formula & space group & system & method & strain averaged over the two transverse directions [%] \\
\hline
ReMo3S5Se3 & P3m1 & +3% uniaxial strain along [1-100] & PBE+D3(BJ) & -0.576 \\
ordered Mg0.5Zn0.5O & P4mm & +0.75% uniaxial strain along [001] & DFT-PBEsol & -0.231 \\
ordered In0.5Al0.5Sb & P3m1 & +1% uniaxial strain along [11-20] & DFT-r2SCAN & -0.248 \\
Zn5S2Se2Te & I-4m2 & +1% uniaxial strain along [001] & DFT-PBEsol & -0.358 \\
GaAl2P2As & P3m1 & -1% uniaxial strain along [11-20] & DFT-PBE & 0.236 \\
Al5Cu2Ni3 & P4/mmm & -1.5% uniaxial strain along [110] & DFT-PBE & 0.501 \\
MoSeS & P-3m1 & -1% uniaxial strain along [11-20] & r2SCAN+D3(BJ) & 0.194 \\
ZnCdMgO3 & P3m1 & +3% uniaxial strain along [0001] & DFT-PBE & -0.870 \\
CdCaGeP2 & P63mc & +2% uniaxial strain along [11-20] & DFT-PBEsol & -0.854 \\
Mo4WZrN6 & P3m1 & +1.2% uniaxial strain along [1-100] & DFT-PBEsol & -0.287 \\
VTa2N3 & P-6 & +0.8% uniaxial strain along [1-100] & DFT-PBEsol & -0.210 \\
ZnGaInO4 & R3m & -1.2% uniaxial strain along [0001] & DFT-PBEsol & 0.404 \\
TiIn3O6 & R3 & +1.2% uniaxial strain along [11-20] & DFT-PBEsol & -0.461 \\
Pb6ZnSe7 & R-3m & +2.4% uniaxial strain along [0001] & DFT-PBEsol & -0.893 \\
Ni4FeNd & P-6m2 & -2.4% uniaxial strain along [0001] & DFT-PBEsol & 1.047 \\
In2AlScO6 & R3 & -3% uniaxial strain along [0001] & DFT-PBEsol & 0.707 \\
MoTiSe4 & P-6m2 & -1% uniaxial strain along [0001] & PBE+D3(BJ) & 0.080 \\
Ga2Al2N3As & P3m1 & -1% uniaxial strain along [11-20] & DFT-PBE & 0.249 \\
GaInCu2O4 & P-6m2 & +0.75% uniaxial strain along [0001] & DFT-PBE & -0.281 \\
Ag2TaNbO6 & R-3 & -1% uniaxial strain along [0001] & DFT-PBEsol & 0.374 \\
Ta3FeS6 & P6322 & -1% uniaxial strain along [0001] & DFT-PBEsol & 0.183 \\
AlGaW4C2 & P-6m2 & -0.5% uniaxial strain along [0001] & DFT-PBEsol & 0.209 \\
ordered CdS0.5Se0.5 & P3m1 & +0.75% uniaxial strain along [0001] & DFT-PBE & -0.227 \\
SnVS4 & P-3m1 & -2% uniaxial strain along [1-100] & PBE+D3(BJ) & 0.569 \\